Computed values

We ran DFT-LDA on Al3As2InP2 [Pm, monoclinic] (remark: doubtful: it includes the strain energy of another functional's geometry) and found that its ΔH_mix relative to In2PAs (Pmn21) and Al2PAs (Pmn21) is 7.497 meV per atom.